Computed values

Formula & Symmetry & Functional & net spin moment [μB per atom] \\
\hline
ZnTeO3 & Pbca & DFT (r2SCAN) & 0.0 \\